Calculated properties

Compound; System; Method; Combined contribution of all hafnium atoms to the net spin magnetisation [electrons]; Combined contribution of all nitrogen atoms to the net spin magnetisation [electrons]; Combined contribution of all oxygen atoms to the net spin magnetisation [electrons]; Combined contribution of all zirconium atoms to the net spin magnetisation [electrons]
m-HfO2; N_O-Zr_Hf complex, charge +2, spin 1/2, on the O site with 3 Hf at a mean 2.08 Å, about C1 symmetry; PBEsol on HSE06 geometries; 0.02; 0.70; 0.28; 0.00